Task: estimate the HSE06 result for MgGaF5 [C2/c] (-3.6% biaxial strain in the (100) plane, other dimensions held).
Answer: mean distance to the closest neighbouring atom 1.857 Å, minimum first-shell coordination distance d_min of F 1.827 Å and first-shell F bond distance (max.) 1.964 Å

Q: What does r2SCAN give for trigonal Sb7AlN4P4 [#156] (at the lattice parameters of In7AlN4P4)?
A: The mean distance to the closest neighbouring atom is 2.311 Å and the average distance from the Sb site to the atoms in its nearest-neighbour shell is 2.338 Å.

Task: estimate the HSE06 result for BaK2GeSSe3 [P1] (on the lattice of BaAg2GeSSe3).
Answer: mean distance to the closest neighbouring atom 2.559 Å and mean distance d_avg of the 5 nearest atoms from the K site 3.094 Å

Task: estimate the r2SCAN result for cubic Ga4Mn [#229] (sheared by +3% between the [110] and [001] axes) (remark: not the ground state).
Answer: mean distance to the closest neighbouring atom 2.395 Å, minimum first-shell coordination distance d_min of Ga 2.368 Å and first-shell Ga bond distance (max.) 2.436 Å

Q: What does HSE06 give for trigonal Zn3Hg4MgSe8 [#156] (at the lattice parameters of MgHg4Zn3S8)?
A: The mean distance to the closest neighbouring atom is 2.430 Å and the mean distance d_avg of the 4 nearest atoms from the Se site is 2.477 Å.

Q: What does r2SCAN give for Sn4SSe2Te [R3m] (on the lattice of Ge4SSe2Te)?
A: The mean distance to the closest neighbouring atom is 2.869 Å.

Task: estimate the r2SCAN result for cubic HgIr7 [#225] (at the lattice parameters of Ir7In).
Answer: mean distance to the closest neighbouring atom 2.757 Å and mean distance d_avg of the 12 nearest atoms from the Hg site 2.757 Å

Task: estimate the r2SCAN result for trigonal SrSbAsO6 [#149] (sheared by +4.5% between the [1-100] and [0001] axes).
Answer: mean distance to the closest neighbouring atom 1.933 Å, minimum first-shell coordination distance d_min of Sb 1.985 Å and first-shell Sb bond distance (max.) 1.991 Å

Task: estimate the r2SCAN+D3(BJ) result for trigonal TiW2S2Se4 [#156] (under uniaxial strain of -3.6% in the [11-20] direction, other dimensions fixed).
Answer: mean distance to the closest neighbouring atom 2.477 Å, minimum first-shell coordination distance d_min of S 2.405 Å and first-shell S bond distance (max.) 2.420 Å

Q: What does HSE06 give for orthorhombic TiZr3Se8 [#65] (under uniaxial strain of +3% in the [010] direction, other dimensions fixed)?
A: The mean distance to the closest neighbouring atom is 2.578 Å, the minimum first-shell coordination distance d_min of Ti is 2.490 Å and the first-shell Ti bond distance (max.) is 2.784 Å.

Task: estimate the r2SCAN result for trigonal TiCrSiC3 [#156] (at the lattice parameters of WTiSiC3).
Answer: mean distance to the closest neighbouring atom 1.955 Å and mean distance d_avg of the 4 nearest atoms from the Cr site 1.985 Å

Task: estimate the PBEsol result for tetragonal Au2PtIn3 [#123] (at the lattice parameters of Mg3PtAu2).
Answer: mean distance to the closest neighbouring atom 2.773 Å and mean distance d_avg of the 14 nearest atoms from the In site 2.969 Å